Compound; Case; Method; Remark; Q_Bader(Ge), mean [e]; Q_Bader(Hf), mean [e]; Q_Bader(Zr), mean [e]; Q_Bader(O), mean [e]
germanium-doped tetragonal-phase Hf0.5Zr0.5O2 (P42/nmc), doping level 6.25% of cation sites; clamped to the polar phase's (111) plane at +2% biaxial strain, in its own lowest orientation, one quasi-random Hf15Zr15Ge2O64 cell; r2SCAN+rVV10; the tetragonal cell is distorted, and is tetragonal only on average; 2.49; 2.73; 2.70; -1.35